Simulation summary

HSE06 on r2SCAN geometries run on amorphous multicomponent oxide with In, Ga and Zn cations in a mole ratio of 1:1:2, O atom (of a hydroxyl; neighbours Ga at 1.88 Å (which has 4 O), Zn at 2.04 Å (4 O); H at 0.981 Å; 0.98 Å from the defect) at interstitial H (charge +1; as a hydroxyl; nearest metals Ga at 2.3 Å, Zn at 2.4 Å, Ga at 2.7 Å, Zn at 2.9 Å and Ga at 3.6 Å) (remark: such values missed their lab check; a learned potential made the glass) finished: quadrupole coupling C_Q of ¹⁷O = 7.47 MHz, field-gradient asymmetry η = 0.57
DFT-r2SCAN run on melt-quenched amorphous InGaZnO₄ (quench rate 3 K/ps), O atom (bonded to 1 Ga and 2 Zn; 2.74 Å from the defect) at an O vacancy holding one H (charge +1; as H on metal; the missing O was bonded to 2 Ga and 1 Zn; nearest metals Ga at 1.8 Å, Ga at 2.0 Å, Zn at 2.7 Å, Zn at 2.9 Å and Zn at 3.2 Å) (remark: such values missed their lab check; a learned potential made the glass) finished: quadrupole coupling C_Q of ¹⁷O = 5.38 MHz, field-gradient asymmetry η = 0.51
DFT-r2SCAN run on glassy Ga₂O₃, O atom (bonded to 3 Ga; 3.65 Å from the defect) at interstitial H (charge +1; as a hydroxyl; nearest metals Ga at 2.3 Å, Ga at 2.6 Å, Ga at 2.7 Å, Ga at 2.8 Å and Ga at 2.9 Å) (remark: such values missed their lab check; a learned potential made the glass; includes a lasting rearrangement of the glass) finished: quadrupole coupling C_Q of ¹⁷O = 5.42 MHz, field-gradient asymmetry η = 0.69
DFT-r2SCAN run on amorphous In-Ga oxide (In:Ga = 1:1), O atom (bonded to 1 In and 2 Ga; 2.62 Å from the defect) at an O vacancy (charge 0; the missing O was bonded to 3 Ga; nearest metals Ga at 1.5 Å, Ga at 1.7 Å, Ga at 2.5 Å, In at 3.0 Å and Ga at 3.3 Å) (remark: such values missed their lab check; a learned potential made the glass) finished: quadrupole coupling C_Q of ¹⁷O = 4.48 MHz, field-gradient asymmetry η = 0.31